Computed values

At the r2SCAN+rVV10 level, C$_{7}$H$_{7}$N$_{2}$NdO$_{8}$ [No. 2] shows an electron effective mass in a direction tilted 3 degrees from the a axis of 2.5 m₀, an electron effective mass at 2° from the normal to the ab plane of 15 m₀ and an electron effective mass m$_{e}$* (11° off the b-axis) of 42 m₀.

According to r2SCAN+rVV10, Cr$_{2}$Na$_{3}$SbTe$_{6}$ [No. 12] has an electron effective mass in a direction tilted 15 degrees from the a axis of 0.39 m₀, an effective mass of electrons along the crystallographic b axis of 0.61 m₀ and an electron effective mass at 15° from the normal to the ab plane of 0.82 m₀.

According to r2SCAN+U, TaCrCa$_{2}$O$_{6}$ [No. 11] has a [101]-direction electron mass of 0.56 m₀, an effective mass of electrons along the crystallographic b axis of 1.4 m₀ and an effective electron mass at 2° to the [10−1] direction of 1.8 m₀.

According to r²SCAN, monoclinic lead selenate has an effective mass of electrons along the crystallographic b axis of 0.46 m₀, an electron effective mass along [001] of 0.73 m₀ and an electron effective mass perpendicular to the bc plane of 1.0 m₀.

According to r2SCAN+rVV10, CaTmInCl6 [P-31c] has a m$_{e}$* (∥ ab) of 1.8 m₀ and an electron effective mass along [001] of 0.99 m₀.

According to r2SCAN+rVV10, AuRbCsI [No. 160] has a m$_{e}$* (∥ ab) of 0.53 m₀ and an electron effective mass along [001] of 0.34 m₀.

At the r²SCAN level, In$_{2}$F$_{3}$ [No. 12] shows an electron mass 11° off the c-axis of 0.44 m₀, an effective mass of electrons along the crystallographic b axis of 0.84 m₀ and a m$_{e}$* (11° from a*) of 0.88 m₀.

According to r2SCAN+rVV10, NaAs$_{2}$S$_{3}$ [No. 8] has a m$_{e}$* (⊥ ab) of 0.32 m₀, a m$_{e}$*[100] of 4.7 m₀ and an effective mass of electrons along the crystallographic b axis of 5.4 m₀.

At the r²SCAN level, Na$_{2}$Ta$_{2}$P$_{6}$O$_{21}$ [No. 176] shows a m$_{e}$* (∥ ab) of 1.8 m₀ and an electron effective mass along [001] of 3.0 m₀.

At the r2SCAN+U level, UMoO5 [C2/c] shows an electron effective mass along [001] of 1.2 m₀, an effective mass of electrons along the crystallographic b axis of 6.3 m₀ and an electron effective mass perpendicular to the bc plane of 30 m₀.

At the r2SCAN+U level, CaFeVP$_{4}$O$_{14}$ [No. 1] shows an electron effective mass m$_{e}$* (2° off the b-axis) of 34 m₀.

At the r²SCAN level, brannerite-type zinc metavanadate [No. 12] shows an effective mass of electrons along the crystallographic b axis of 1.9 m₀, an electron effective mass in a direction tilted 9 degrees from the a axis of 5.2 m₀ and an electron effective mass at 9° from the normal to the ab plane of 13 m₀.

At the r2SCAN+U level, RbAgNiF6 [P312] shows a m$_{e}$* (∥ ab) of 8.4 m₀.

According to r²SCAN, Tb$_{3}$PmN$_{4}$ [No. 13] has an effective mass of electrons along the crystallographic b axis of 0.16 m₀, a [101]-direction electron mass of 0.16 m₀ and a [10−1]-direction electron mass of 0.19 m₀.

According to r2SCAN+rVV10, C$_{15}$H$_{12}$Cl$_{2}$O$_{2}$ [No. 2] has an effective electron mass at 3° to the [101] direction of 5.3 m₀, an effective electron mass at 6° to the b* axis of 23 m₀ and an electron effective mass in a direction tilted 24 degrees from the a axis of 32 m₀.

According to r2SCAN+rVV10, IrCdRbCl$_{6}$ [No. 149] has a m$_{e}$* (∥ ab) of 7.2 m₀ and an electron effective mass along [001] of 3.7 m₀.

At the r2SCAN+rVV10 level, MnAgNaTe$_{2}$ [No. 156] shows a m$_{e}$* (∥ ab) of 1.1 m₀ and an electron effective mass along [001] of 14 m₀.

At the r²SCAN level, barium hexafluorozirconate [No. 166] shows a m$_{e}$* (∥ ab) of 10 m₀ and an electron effective mass along [001] of 9.1 m₀.

At the r²SCAN level, trigonal lithium sodium sulfate shows a m$_{e}$* (∥ ab) of 0.58 m₀ and an electron effective mass along [001] of 0.57 m₀.

According to r2SCAN+U, Sr2CrMoO6 [P21/c] has an effective mass of electrons along the crystallographic b axis of 0.51 m₀, a m$_{e}$*[100] of 0.56 m₀ and a m$_{e}$* (⊥ ab) of 30 m₀.

According to r²SCAN, TaZn$_{2}$LaBa$_{2}$O$_{8}$ [No. 123] has a m$_{e}$* (∥ ab) of 0.31 m₀.

According to r2SCAN+rVV10, C10H7Br3N2O [P-1] has an effective electron mass at 13° to the [11−1] direction of 2.8 m₀, an effective electron mass at 21° to the [1−10] direction of 4.8 m₀ and an effective electron mass at 12° to the [011] direction of 12 m₀.

According to r2SCAN+U+rVV10, NH$_{4}$CoPO$_{4}$·H$_{2}$O [No. 62] has an effective mass of electrons along the crystallographic b axis of 11 m₀.

According to r2SCAN+rVV10, YICl$_{2}$ [No. 12] has a [101]-direction electron mass of 0.76 m₀, an effective mass of electrons along the crystallographic b axis of 0.81 m₀ and an effective electron mass at 3° to the [10−1] direction of 2.5 m₀.

According to r²SCAN, BiAgOTe [No. 129] has a m$_{e}$* (∥ ab) of 0.13 m₀ and an electron effective mass along [001] of 5.1 m₀.

According to r2SCAN+rVV10, C$_{12}$H$_{8}$N$_{2}$NaO$_{8}$P [No. 2] has an electron effective mass m$_{e}$* (16° off the b-axis) of 6.6 m₀, an effective electron mass at 20° to the [10−1] direction of 13 m₀ and a m$_{e}$* (17° from a*) of 22 m₀.

At the r2SCAN+rVV10 level, Sr$_{3}$Na$_{3}$SbP$_{2}$ [No. 189] shows a m$_{e}$* (∥ ab) of 0.62 m₀ and an electron effective mass along [001] of 0.15 m₀.

According to r2SCAN+rVV10, C18H30N8NiO10 [P-1] has an electron effective mass in a direction tilted 4 degrees from the a axis of 1.5 m₀ and an effective electron mass at 17° to the [011] direction of 27 m₀.

According to r2SCAN+U+rVV10, MnSbO$_{4}$ [No. 65] has an electron effective mass along [001] of 2.9 m₀, a m$_{e}$*[100] of 24 m₀ and an effective mass of electrons along the crystallographic b axis of 24 m₀.

At the r2SCAN+U level, cobalt(II) fluoride [No. 136] shows an electron effective mass along [001] of 7.8 m₀.

According to r²SCAN, AgK$_{2}$RbF$_{6}$ [No. 14] has an effective mass of electrons along the crystallographic b axis of 9.6 m₀ and a m$_{e}$*[100] of 12 m₀.

According to r2SCAN+U, CrNa$_{2}$F$_{4}$ [No. 14] has an effective electron mass at 17° to the [101] direction of 0.76 m₀, an effective mass of electrons along the crystallographic b axis of 0.94 m₀ and an effective electron mass at 11° to the [10−1] direction of 1.1 m₀.